La2SnCl2 [R-3m]; optPBE-vdW; mean atomic volume: 33.4 A^3/atom
TaNbInC [#164]; AM05; density of states within about 0.2 eV of the Fermi energy: 0.416 states/eV per atom
C6H4BCl3N2Se [#12], P = 4.5 GPa; r²SCAN+D3(BJ); largest C–ligand distance in the first coordination shell: 1.435 Å; (V − V_0)/V_0: -17.34 %
double perovskite Ca3WO6, uniaxially strained by +2.4% along [100], zero transverse strain; r2SCAN meta-GGA; strong-absorption onset (α = 10 μm⁻¹): 4.013 eV; power reflection coefficient at 589 nm: 13.91 %; n at 589 nm: 2.189; 589 nm extinction coefficient: 0.000; n at 193 nm: 1.614; 193 nm extinction coefficient: 0.515